Computed values

WC gives TaVC<sub>2</sub> (space group P-6m2) (using the TaNbC<sub>2</sub> cell parameters) a DOS within ~0.2 eV of E<sub>F</sub> of 0.812 states/eV per atom, an average electron speed at the Fermi level of 2.661 10⁵ m/s, a spin polarization near the Fermi level of 3.79 % and a largest atomic spin magnetic moment of 0.613 μ_B. WC predicts that ScCu<sub>2</sub>Si<sub>2</sub> (space group I4/mmm) has a DOS within ~0.2 eV of E<sub>F</sub> of 0.228 states/eV per atom.